Simulation summary

- Ba2GeMg2Si in P-6m2: r2SCAN electrons per atom (filled shells, Si 3p) 4.4, band centre from the valence band top (filled shells, Si 3p) -1.44 eV
- BaCo2Sn8 in Cccm: r2SCAN electrons per atom (filled shells, Sn 5p) 2.6, band centre from the Fermi level (filled shells, Sn 5p) -3.15 eV
- CaMnCuGe2 in I-4m2: r2SCAN electrons per atom (filled shells, Mn 3d) 5.6, band centre from the Fermi level (filled shells, Mn 3d) -3.20 eV, electrons per atom (filled shells, Cu 3d) 9.7, band centre from the Fermi level (filled shells, Cu 3d) -3.35 eV, electrons per atom (filled shells, Ge 4s) 1.5, band centre from the Fermi level (filled shells, Ge 4s) -9.05 eV
- AlRh5Sc6 in Immm: r2SCAN electrons per atom (filled shells, Sc 3d) 1.8, band centre from the Fermi level (filled shells, Sc 3d) -2.45 eV, electrons per atom (filled shells, Rh 4d) 8.4, band centre from the Fermi level (filled shells, Rh 4d) -2.84 eV, electrons per atom (filled shells, Al 3p) 2.5, band centre from the Fermi level (filled shells, Al 3p) -2.60 eV
- Cu2La5Sb in I4/mcm: r2SCAN electrons per atom (filled shells, La 5d) 2.3, band centre from the Fermi level (filled shells, La 5d) -1.50 eV, electrons per atom (filled shells, La 4f) 0.1, band centre from the Fermi level (filled shells, La 4f) -1.31 eV, electrons per atom (filled shells, Cu 3d) 9.6, band centre from the Fermi level (filled shells, Cu 3d) -3.12 eV
- AlSe2Ta4Te6 in Imm2: r2SCAN+rVV10 electrons per atom (filled shells, Al 3p) 1.9, electrons per atom (filled shells, Ta 5d) 4.0, band centre from the valence band top (filled shells, Ta 5d) -2.50 eV, electrons per atom (filled shells, Te 5s) 1.7, band centre from the valence band top (filled shells, Te 5s) -11.60 eV, electrons per atom (filled shells, Te 5p) 4.3
- Cs2TlYCl6 in P21/c: r2SCAN+rVV10 electrons per atom (filled shells, Cs 5p) 6.0, band centre from the valence band top (filled shells, Cs 5p) -6.58 eV, electrons per atom (filled shells, Tl 6s) 1.9, band centre from the valence band top (filled shells, Tl 6s) -2.75 eV, electrons per atom (filled shells, Tl 6p) 0.8, electrons per atom (filled shells, Y 4d) 1.6
- B2Fe3Mg in P6422: r2SCAN electrons per atom (filled shells, Fe 3d) 6.8, band centre from the Fermi level (filled shells, Fe 3d) -2.77 eV, electrons per atom (filled shells, B 2p) 2.9, band centre from the Fermi level (filled shells, B 2p) -4.41 eV